DFT results

| Crystal | Space group | Functional | Real relative permittivity (n² − k²) at 633 nm | Imaginary permittivity ε″ at 633 nm |
|---|---|---|---|---|
| GaAg$_2$BaGe | No. 129 | DFT-r2SCAN | -8.1 | 11 |